Computed values

r²SCAN+rVV10 run on bare, unpassivated (0001) surface of the α polymorph of Al2O3, surface Al atom (bonded to 3 O, and to Co of the adsorbate; 0.4 Å above the adsorbate-free surface's top heavy atom) beside the adsorbed product of the step CCTBA → CO* + C11H10Co2O5* (CCTBA dissociates at its Co-C bond), at a coverage of 0.73/nm² (remark: the product may have lower forms) finished: shortest bond length Al-O = 1.72 Å, longest bond length Al-O = 1.73 Å, bond length Al-Co (to the adsorbate) = 2.65 Å